Formula & Symmetry & Case & Functional & Lowest optical phonon at the zone centre (negative if imaginary) [cm⁻¹] \\
\hline
K2Pt3Se4 & Fmmm & - & PBEsol & 48.80 \\
VWRhPt & Pmmm & - & PBEsol & 112.1 \\
Ca2InIO6 & R3, rhombohedral & - & PBEsol & 77.56 \\
La2AsTe & R-3m, rhombohedral & +1% biaxial strain in the (11-20) plane & PET-OMat-S (machine-learned potential) & 90.65 \\